Computed values

K₃CrH₆ [Fm-3m, no. 225] by DFT-PBEsol -> Poisson's ratio (Hill) 0.246, polycrystalline longitudinal elastic wave velocity v_l 4.831 km s⁻¹, v_t (polycrystal) 2.805 km s⁻¹, θ_D from elastic constants 376.9 K
δ′-Ti₂N, substitutional As on the Ti site (As_Ti), 1 in 20 by DFT-r2SCAN -> length of lattice vector c 8.923 angstrom, average distance from the dopant site to its 3 nearest neighbors 2.532 angstrom, relative change in volume per atom 1.645 %
Sc₃InCr₂O₁₂ [Amm2, no. 38] by DFT-r2SCAN -> ΔE_f -2.56 eV per atom
ordered Mg₀.₄Cd₀.₂Zn₀.₄Te [I-4m2, no. 119] by r²SCAN+D3(BJ)-ATM+SOC -> computed minimum direct band gap 1.613 eV
2H-WTe₂ [P6₃/mmc, no. 194], neutral W-on-Te antisite (W_Te), 24-atom cell, Te-rich by PET-MAD-S 1.6 (machine-learned potential) (remark: doubtful: it includes the strain energy of another functional's geometry) -> formation energy 4.29 eV
PtGaAl4 [Fddd], neutral Pt interstitial, 24-atom cell by DFT-PBEsol -> density of states within about 0.4 eV of the Fermi energy 0.216 states/eV per atom
ordered Hf₀.₂₅Ti₀.₇₅Zn [P4/mmm, no. 123], neutral Hf monovacancy (V_Hf), 32-atom cell, from the pure elements by DFT-PBEsol -> formation energy 2.08 eV
Y₂Ge [P31m, no. 157] by DFT-HSE06 -> density of states within about 0.4 eV of the Fermi energy 0.865 states/eV per atom
AgCuO2 [P21/c], (010) surface, 4.9 Å film by PBEsol+DMFT -> largest local d moment surviving at long times in the paramagnet 0.489 μ_B, max. instantaneous d moment 0.867 μ_B, quasiparticle mass enhancement 2.417
Nb₂TiVO₈ [Imm2, no. 44] by DFT-PBEsol -> volume 11.0 Å^3/atom
VCoNi [Imm2, no. 44] by DFT-PBEsol (remark: doubtful: the cell and its end members may not have kept one structure) -> energy of mixing ΔE_mix (reference states: VNi₂ and VCo₂, both in space group Immm) 14.9 meV per atom
InGa₃Al₂As₆ [P1, no. 1], substitutional Hg on the In site (Hg_In), 1 in 4 by AM05 (remark: doubtful: it includes the strain energy of another functional's geometry) -> ΔE_sub 0.65 eV
WTiO₄ [I4₁md, no. 109], (110) slab, 7.1 Å film by HSE12 (remark: doubtful) -> computed minimum direct band gap 0.694 eV
BaSiTe3 [P-1], (100) surface, 16.9 Å film by PBEsol+D3(BJ) -> ionization energy 4.61 eV
Zr₂N [I4₁/amd, no. 141], (110) slab, 7.9 Å film by DFT-PBEsol -> computed band-gap energy 0.00 eV
Na₂Cu₃Ge₄O₁₂ [P-1, no. 2] by HSE03 (remark: not the ground state) -> maximum local spin moment 0.734 μ_B